First-principles data

r2SCAN on HSE06 geometries predicts that the carbon-fluorine pair (C_i–F_i) in Si-I (charge 0, spin 1/2, about Cs symmetry, nucleus: Si with 4 Si at 2.34 to 2.36 Å, 3.32 Å from the atom with the most spin, mean of 2 alike) (remark: sensitive to the k-mesh) has a Voronoi spin population of the atom of 0.033 electrons.